r2SCAN+rVV10 gives amorphous Ca50Si50 oxynitride with 47% N (remark: a learned potential made the glass) a material density of 2.929 g/cc, an elastic modulus of 105 GPa, a ⟨CN_cation⟩ of 4.89, an average nearest-neighbor bond length of 2.128 Å and a ΔE_form of -2.29 eV per atom. r²SCAN predicts that nickel-silicon metallic glass (70 at.% Ni and 30 at.% Si) (remark: a learned potential made the glass) has a material density of 7.545 g/cc, an average number of nearest neighbors per atom of 11.9, an average nearest-neighbor bond length of 2.468 Å and a ΔE_form of -0.382 eV per atom. r2SCAN+rVV10 gives amorphous As30Si16S27Se27 (remark: a learned potential made the glass) a material density of 3.287 g/cc, an elastic modulus of 13.2 GPa, an average number of nearest neighbors per atom of 2.62, an average nearest-neighbor bond length of 2.310 Å and a ΔE_form of -0.259 eV per atom. r2SCAN+rVV10 predicts that a-Hf0.63Al0.37Ox (remark: a learned potential made the glass) has a material density of 7.641 g/cc, an elastic modulus of 154 GPa, a ⟨CN_cation⟩ of 5.69, an average nearest-neighbor bond length of 2.018 Å and a ΔE_form of -3.56 eV per atom. r2SCAN+rVV10 gives a-TaLaAlOx (Ta:La:Al = 77:12:11) (remark: a learned potential made the glass) a material density of 7.105 g/cc, an elastic modulus of 89.2 GPa, a ⟨CN_cation⟩ of 5.70, an average nearest-neighbor bond length of 2.029 Å and a ΔE_form of -3.13 eV per atom. r2SCAN+rVV10 predicts that a-Ge–Si–Te–Se (5 at.% Ge, 6 at.% Si, 31 at.% Te and 58 at.% Se) (remark: a learned potential made the glass) has a material density of 4.669 g/cc, an elastic modulus of 14.9 GPa, an average number of nearest neighbors per atom of 2.29, an average nearest-neighbor bond length of 2.485 Å and a ΔE_form of -0.0399 eV per atom. r2SCAN+rVV10 gives a-Si0.39B0.31Al0.15Ti0.15Ox (remark: a learned potential made the glass) a material density of 2.415 g/cc, an elastic modulus of 54.9 GPa, a ⟨CN_cation⟩ of 3.85, an average nearest-neighbor bond length of 1.623 Å and a ΔE_form of -2.90 eV per atom. r2SCAN+rVV10 gives amorphous In71Al22Zn7 oxide (remark: a learned potential made the glass) a material density of 6.159 g/cc, an elastic modulus of 116 GPa, a ⟨CN_cation⟩ of 5.33, an average nearest-neighbor bond length of 2.086 Å and a ΔE_form of -2.08 eV per atom. r2SCAN+rVV10 predicts that a-Zr0.71Ti0.14Al0.09Hf0.06Ox (remark: a learned potential made the glass) has a material density of 5.478 g/cc, an elastic modulus of 142 GPa, a ⟨CN_cation⟩ of 6.36, an average nearest-neighbor bond length of 2.092 Å and a ΔE_form of -3.59 eV per atom. a learned potential predicts that amorphous Si81Ta19 oxynitride with 28% N has a mass density ρm of 3.569 g/cc, a number density n of 71.33 atoms/nm³ and a ⟨CN_cation⟩ of 4.175. r2SCAN+rVV10 predicts that amorphous Zr58Hf42 oxynitride with 30% N (remark: a learned potential made the glass) has a material density of 7.473 g/cc, an elastic modulus of 158 GPa, a ⟨CN_cation⟩ of 6.23, an average nearest-neighbor bond length of 2.149 Å and a ΔE_form of -3.05 eV per atom. r²SCAN gives Co–Ta–B metallic glass (59 at.% Co, 17 at.% Ta and 24 at.% B) (remark: a learned potential made the glass) a material density of 10.68 g/cc, an average number of nearest neighbors per atom of 11.9, an average nearest-neighbor bond length of 2.462 Å and a ΔE_form of -0.0850 eV per atom. r²SCAN predicts that Co–Nb–Hf–Si metallic glass (55 at.% Co, 20 at.% Nb, 10 at.% Hf and 15 at.% Si) (remark: a learned potential made the glass) has a material density of 9.152 g/cc, an average number of nearest neighbors per atom of 12.2, an average nearest-neighbor bond length of 2.659 Å and a ΔE_form of -0.184 eV per atom. r2SCAN+rVV10 gives a-In0.65Sn0.21Si0.14Ox (remark: a learned potential made the glass) a material density of 6.278 g/cc, an elastic modulus of 111 GPa, a ⟨CN_cation⟩ of 5.52, an average nearest-neighbor bond length of 2.089 Å and a ΔE_form of -1.96 eV per atom. r2SCAN+rVV10 gives a-La-Hf-O-N (cation ratio La:Hf = 85:15, N/(N+O) = 0.09) (remark: a learned potential made the glass) a material density of 6.612 g/cc, an elastic modulus of 78.2 GPa, a ⟨CN_cation⟩ of 6.10, an average nearest-neighbor bond length of 2.404 Å and a ΔE_form of -3.46 eV per atom. r2SCAN+rVV10 gives a-Al0.52Si0.27Ti0.11Hf0.1Ox (remark: a learned potential made the glass) a material density of 3.568 g/cc, an elastic modulus of 114 GPa, a ⟨CN_cation⟩ of 4.60, an average nearest-neighbor bond length of 1.812 Å and a ΔE_form of -3.17 eV per atom.